compound & case & method & remark & molecular desorption activation energy from the local Arrhenius slope at 250 °C [eV] & log10(ν_des / s⁻¹) for desorption of the intact molecule at 250 °C & log10 of the molecular desorption rate constant in s⁻¹ at 150 °C & log10 of the molecular desorption rate constant in s⁻¹ at 250 °C & log10 of the molecular desorption rate constant in s⁻¹ at 350 °C \\
\hline
amorphous SiO2 surface bearing 4.1 OH groups per nm² & (cyclopentadienyl)tris(dimethylamido)hafnium adsorbed on a full inhibitor layer of butylphosphonic acid (bound by BuPO3H2 + OH* → PC4H10O3* + H2O; 3.4 per nm²), less one molecule per cell,, A = 1.45 nm² per cell & transition-state theory on r²SCAN+rVV10 & not checked against measurements; one patch of a glass that a learned potential made; the slab has a lower form; with estimated vibrations & 0.92 & 19.1 & 8.1 & 10.3 & 11.7 \\